DFT results

LiYbGaF6 (P-31c)
functional: r2SCAN
unscreened plasma energy of free electrons: 0.90 eV
lowest plasmon: 0.72 eV
width of clear window above plasmon: 2.75 eV
sunlight absorbed by an opaque piece: 94 %
daylight through a 10 nm film: 99 %
width of hyperbolic range: 0.00 eV

NbPd14Sb (#123)
functional: r2SCAN
unscreened plasma energy of free electrons: 3.38 eV
least unscreened plasma energy over polarisations: 3.01 eV
plasmonic quality −ε1/ε2 at 633 nm: 0.39
sunlight absorbed by an opaque piece: 32 %
daylight through a 10 nm film: 17 %
width of hyperbolic range: 0.00 eV

Ba3Ga3Si2 (#63)
functional: r2SCAN
unscreened plasma energy of free electrons: 2.16 eV
least unscreened plasma energy over polarisations: 1.29 eV
lowest plasmon: 10.96 eV
sunlight absorbed by an opaque piece: 54 %
daylight through a 10 nm film: 31 %
width of hyperbolic range: 0.23 eV

Sr4Ti3TaO12 (#229)
functional: r2SCAN+U
unscreened plasma energy of free electrons: 2.40 eV
lowest plasmon: 1.12 eV
width of clear window above plasmon: 2.71 eV
sunlight absorbed by an opaque piece: 79 %
daylight through a 10 nm film: 96 %
mean interband ε2 from 800 to 2500 nm: 0.08

ScCu5Al2 (#123)
functional: r2SCAN
unscreened plasma energy of free electrons: 5.13 eV
least unscreened plasma energy over polarisations: 4.78 eV
lowest plasmon: 14.59 eV
plasmonic quality −ε1/ε2 at 633 nm: 0.50
sunlight absorbed by an opaque piece: 37 %
daylight through a 10 nm film: 34 %

ordered BaIn0.5Al0.5 (#38)
functional: r2SCAN
unscreened plasma energy of free electrons: 1.58 eV
least unscreened plasma energy over polarisations: 1.20 eV
lowest plasmon: 9.16 eV
plasmonic quality −ε1/ε2 at 633 nm: 0.01
sunlight absorbed by an opaque piece: 51 %
daylight through a 10 nm film: 37 %

SrPdCuGa (R3m)
functional: r2SCAN
unscreened plasma energy of free electrons: 6.11 eV
least unscreened plasma energy over polarisations: 2.99 eV
lowest plasmon: 11.34 eV
plasmonic quality −ε1/ε2 at 633 nm: 1.6
sunlight absorbed by an opaque piece: 32 %
daylight through a 10 nm film: 58 %

Mn2TiGe (#225)
functional: r2SCAN
unscreened plasma energy of free electrons: 4.16 eV
lowest plasmon: 18.71 eV
sunlight absorbed by an opaque piece: 47 %
daylight through a 10 nm film: 26 %
mean interband ε2 from 800 to 2500 nm: 27

Li4BaAg2 (#136)
functional: r2SCAN
unscreened plasma energy of free electrons: 3.70 eV
least unscreened plasma energy over polarisations: 3.61 eV
lowest plasmon: 4.80 eV
width of clear window above plasmon: 0.00 eV
plasmonic quality −ε1/ε2 at 633 nm: 2.1
sunlight absorbed by an opaque piece: 27 %

Zr2SnC MAX phase (#194)
functional: r2SCAN
unscreened plasma energy of free electrons: 4.89 eV
least unscreened plasma energy over polarisations: 3.64 eV
lowest plasmon: 16.25 eV
sunlight absorbed by an opaque piece: 47 %
daylight through a 10 nm film: 26 %
width of hyperbolic range: 0.00 eV

Ce2Ir2Pb (#127)
functional: r2SCAN
unscreened plasma energy of free electrons: 2.89 eV
least unscreened plasma energy over polarisations: 2.70 eV
lowest plasmon: 11.17 eV
plasmonic quality −ε1/ε2 at 633 nm: 0.07
sunlight absorbed by an opaque piece: 39 %
daylight through a 10 nm film: 16 %

ordered Ba0.5Ca0.5RuSi (#99)
functional: r2SCAN
unscreened plasma energy of free electrons: 2.38 eV
lowest plasmon: 11.86 eV
sunlight absorbed by an opaque piece: 56 %
daylight through a 10 nm film: 38 %
width of hyperbolic range: 0.00 eV
mean interband ε2 from 800 to 2500 nm: 21

Y3ScSb4 (#65)
functional: r2SCAN+rVV10
unscreened plasma energy of free electrons: 2.27 eV
lowest plasmon: 15.12 eV
sunlight absorbed by an opaque piece: 59 %
daylight through a 10 nm film: 34 %
width of hyperbolic range: 0.00 eV
mean interband ε2 from 800 to 2500 nm: 9.1

Cu3Au4 (#12)
functional: r2SCAN
unscreened plasma energy of free electrons: 8.18 eV
least unscreened plasma energy over polarisations: 7.91 eV
plasmonic quality −ε1/ε2 at 633 nm: 1.3
sunlight absorbed by an opaque piece: 22 %
daylight through a 10 nm film: 41 %
width of hyperbolic range: 0.00 eV

Cu3Zn (#194)
functional: r2SCAN
unscreened plasma energy of free electrons: 8.58 eV
least unscreened plasma energy over polarisations: 8.05 eV
lowest plasmon: 12.64 eV
plasmonic quality −ε1/ε2 at 633 nm: 2.2
sunlight absorbed by an opaque piece: 19 %
daylight through a 10 nm film: 37 %

CeCoGa (C2/m)
functional: r2SCAN
unscreened plasma energy of free electrons: 1.88 eV
least unscreened plasma energy over polarisations: 1.74 eV
lowest plasmon: 14.87 eV
sunlight absorbed by an opaque piece: 48 %
daylight through a 10 nm film: 21 %
width of hyperbolic range: 0.00 eV

Sr2Pd3CuAl4 (P-4m2)
functional: r2SCAN
unscreened plasma energy of free electrons: 5.03 eV
least unscreened plasma energy over polarisations: 4.00 eV
lowest plasmon: 11.96 eV
plasmonic quality −ε1/ε2 at 633 nm: 1.0
sunlight absorbed by an opaque piece: 26 %
daylight through a 10 nm film: 37 %

SrNi2Pt3 (P6/mmm)
functional: r2SCAN
unscreened plasma energy of free electrons: 3.66 eV
least unscreened plasma energy over polarisations: 3.05 eV
plasmonic quality −ε1/ε2 at 633 nm: 0.43
sunlight absorbed by an opaque piece: 33 %
daylight through a 10 nm film: 21 %
width of hyperbolic range: 0.00 eV

La5IrS4 (#87)
functional: r2SCAN+rVV10
unscreened plasma energy of free electrons: 2.36 eV
least unscreened plasma energy over polarisations: 2.17 eV
lowest plasmon: 11.57 eV
sunlight absorbed by an opaque piece: 60 %
daylight through a 10 nm film: 69 %
width of hyperbolic range: 0.00 eV

Mg2HfRh4Sn (#123)
functional: r2SCAN
unscreened plasma energy of free electrons: 3.51 eV
least unscreened plasma energy over polarisations: 3.37 eV
lowest plasmon: 15.86 eV
sunlight absorbed by an opaque piece: 47 %
daylight through a 10 nm film: 23 %
width of hyperbolic range: 0.00 eV

HoRuB4 (#55)
functional: r2SCAN
unscreened plasma energy of free electrons: 2.82 eV
least unscreened plasma energy over polarisations: 2.60 eV
lowest plasmon: 21.27 eV
sunlight absorbed by an opaque piece: 54 %
daylight through a 10 nm film: 28 %
width of hyperbolic range: 0.00 eV

BaCa2LaTe4 (#10)
functional: r2SCAN+rVV10
unscreened plasma energy of free electrons: 2.80 eV
least unscreened plasma energy over polarisations: 2.67 eV
lowest plasmon: 1.05 eV
interband onset: 0.61 eV
width of clear window above plasmon: 0.00 eV
sunlight absorbed by an opaque piece: 76 %

ScZrCSe (#164)
functional: r2SCAN
unscreened plasma energy of free electrons: 2.68 eV
least unscreened plasma energy over polarisations: 0.66 eV
lowest plasmon: 19.38 eV
sunlight absorbed by an opaque piece: 58 %
daylight through a 10 nm film: 39 %
width of hyperbolic range: 0.24 eV

Sc5Ir4Cu (#123)
functional: r2SCAN
unscreened plasma energy of free electrons: 4.32 eV
least unscreened plasma energy over polarisations: 4.26 eV
lowest plasmon: 12.67 eV
plasmonic quality −ε1/ε2 at 633 nm: 0.78
sunlight absorbed by an opaque piece: 39 %
daylight through a 10 nm film: 42 %

Zr2CuN (#63)
functional: r2SCAN
unscreened plasma energy of free electrons: 3.38 eV
least unscreened plasma energy over polarisations: 2.72 eV
lowest plasmon: 14.99 eV
plasmonic quality −ε1/ε2 at 633 nm: 0.20
sunlight absorbed by an opaque piece: 44 %
daylight through a 10 nm film: 27 %

ordered CaIrIn0.5Ga1.5 (#8)
functional: r2SCAN
unscreened plasma energy of free electrons: 4.69 eV
least unscreened plasma energy over polarisations: 2.87 eV
lowest plasmon: 13.70 eV
plasmonic quality −ε1/ε2 at 633 nm: 0.48
sunlight absorbed by an opaque piece: 41 %
daylight through a 10 nm film: 36 %

Fr2NaI (#123)
functional: r2SCAN+rVV10
unscreened plasma energy of free electrons: 1.95 eV
least unscreened plasma energy over polarisations: 1.61 eV
lowest plasmon: 2.08 eV
width of clear window above plasmon: 2.88 eV
plasmonic quality −ε1/ε2 at 633 nm: 1.2
sunlight absorbed by an opaque piece: 56 %

ordered In0.5Ga2.5Sn2 (#123)
functional: r2SCAN
unscreened plasma energy of free electrons: 10.37 eV
least unscreened plasma energy over polarisations: 10.23 eV
lowest plasmon: 13.21 eV
plasmonic quality −ε1/ε2 at 633 nm: 2.1
sunlight absorbed by an opaque piece: 9 %
daylight through a 10 nm film: 11 %

V4W4Mo5 (#12)
functional: r2SCAN
unscreened plasma energy of free electrons: 6.35 eV
least unscreened plasma energy over polarisations: 6.24 eV
lowest plasmon: 11.05 eV
plasmonic quality −ε1/ε2 at 633 nm: 0.07
sunlight absorbed by an opaque piece: 35 %
daylight through a 10 nm film: 17 %

MgRu2Ga2 (#127)
functional: r2SCAN
unscreened plasma energy of free electrons: 1.82 eV
lowest plasmon: 19.03 eV
sunlight absorbed by an opaque piece: 47 %
daylight through a 10 nm film: 26 %
width of hyperbolic range: 0.00 eV
mean interband ε2 from 800 to 2500 nm: 28

Mg6RhPd (I4/mmm)
functional: r2SCAN
unscreened plasma energy of free electrons: 5.49 eV
least unscreened plasma energy over polarisations: 4.94 eV
lowest plasmon: 11.14 eV
plasmonic quality −ε1/ε2 at 633 nm: 0.61
sunlight absorbed by an opaque piece: 28 %
daylight through a 10 nm film: 25 %

CaPdCu4 (#187)
functional: r2SCAN
unscreened plasma energy of free electrons: 5.42 eV
least unscreened plasma energy over polarisations: 5.26 eV
lowest plasmon: 7.71 eV
plasmonic quality −ε1/ε2 at 633 nm: 0.75
sunlight absorbed by an opaque piece: 33 %
daylight through a 10 nm film: 36 %